First-principles data

With r2SCAN+rVV10, we obtain for a cluster of 3 Mn atoms on a MoS2 monolayer (remark: this method missed its lab check; reactions weren't searched for, so a lower one may exist) a ΔE (surface-bond-breaking vs lowest-energy intact configuration) of -2.33 eV.
With r2SCAN+rVV10, we obtain for an adsorbed molybdenum cluster of 5 atoms on clean NiAl(110) (remark: this method missed its lab check; reactions weren't searched for, so a lower one may exist) a ΔE (surface-bond-breaking vs lowest-energy intact configuration) of 0.13 eV.
Calculations on the Ta_6 cluster on a 1T-HfS2 monolayer with r2SCAN+rVV10 (remark: this method missed its lab check; reactions weren't searched for, so a lower one may exist) yield a ΔE (surface-bond-breaking vs lowest-energy intact configuration) of -1.80 eV.
With r2SCAN+rVV10, we obtain for a 2-atom copper cluster adsorbed on the hydrogen-passivated Si0.5Ge0.5(100)-(2×1) surface (one H on every dimer atom) (remark: this method missed its lab check; reactions weren't searched for, so a lower one may exist) a ΔE (surface-bond-breaking vs lowest-energy intact configuration) of -0.97 eV.
Calculations on Ir_4 cluster on β-Si3N4(10-10) with 4.5 NH2 and 4.5 NH groups per nm² with r2SCAN+rVV10 (remark: this method missed its lab check; reactions weren't searched for, so a lower one may exist) yield a ΔE (surface-bond-breaking vs lowest-energy intact configuration) of -0.12 eV.
Calculations on a 2-atom Rh nanocluster on the (101) face of α-cristobalite SiO2 carrying 2.4 Me3SiO groups/nm² and 2.4 OH groups/nm² with r2SCAN+rVV10 (remark: this method missed its lab check; reactions weren't searched for, so a lower one may exist) yield a ΔE (surface-bond-breaking vs lowest-energy intact configuration) of -1.90 eV.
With r2SCAN+rVV10, we obtain for a 4-atom W cluster on the bare α-MoO3(010) surface (remark: this method missed its lab check; reactions weren't searched for, so a lower one may exist) a ΔE (surface-bond-breaking vs lowest-energy intact configuration) of -0.47 eV.
Calculations on a 2-atom Cu cluster on Mo(110), with half a layer of O in threefold hollows (2×1) with r2SCAN+rVV10 (remark: this method missed its lab check; reactions weren't searched for, so a lower one may exist) yield a ΔE (surface-bond-breaking vs lowest-energy intact configuration) of -0.32 eV.